Computed values

oxygen interstitial (O_i) in the vicinity of the SiO$_2$–4H-SiC(11$\bar{2}$0) interface, 0.0 Å into the amorphous SiO2 from interface 1, bonded to 3 Si at charge +2, bonded to 2 Si at charge -2 | DFT-HSE06 (remark: one site in one model; a metastable level; includes a wider rearrangement of the stack; the defect moves or rebonds away from this site; its depth differs with its charge; this method missed its lab check; includes rebonding) | vertical charge transition level (charge +1 to 0) above the valence-band maximum of 4H-SiC: 3.30 eV | reorganization energy in the final charge state, q = +1 → 0: 2.59 eV | ΔQ between the relaxed geometries of charge states +1 and 0: 13.1 amu^½ Å